## SrPbRu2O6 (space group I-42m, tetragonal)
GGA-PBE results
electronic DOS in a window of about ±0.2 eV centered on the Fermi energy: 0.480 states/eV per atom
spin polarisation of the electronic states near the Fermi level: -34.34 %
maximum local spin moment: 0.975 Bohr magnetons